Calculated properties

[HSE06@PBE] Cd2 O8 Si1 Sn2 in C2/m, at 5 GPa: computed band gap = 2.73 eV
[HSE06] Ga3 Ti1 Zr2 in P4/mmm: computed band gap = 0.00 eV
[r2SCAN] Ir1 Te4 Zr1 in P2/m: computed band gap = 0.00 eV
[HSE06] Cu2 Se5 Sr2 Zr1 in C2/m, uniaxial strain ∥ [010]: -1.5%: computed band gap = 0.60 eV
[HISS] Au3 Co2 Fe2 Ni5 in Cm: computed band gap = 0.00 eV
[HSE06] Au5 Si1 Zn4 in P4/mmm: computed band gap = 0.00 eV
[HSE06] CuAgCdGeSe2Te2 in P1, -2% uniaxial strain along [010]: computed band gap = 0.69 eV
[HSE06] As3 B1 In4 Sb2 in Cm: computed band gap = 0.21 eV
[HSE12s] PdSiS2Se in C2/m: computed band gap = 2.27 eV
[r²SCAN+D3(BJ)] Br2 F1 La1 in P6₃/mmc, fixed LaFI₂ cell: computed band gap = 4.33 eV
[PBEsol+DMFT] Ni6ZnSn in P-6m2: computed band gap = 0.00 eV
[GW (G₀W₀@PBE)] ordered Cs₀.₅Rb₀.₅H in P4/mmm, (110)-plane biaxial strain: -1.2%: computed band gap = 4.50 eV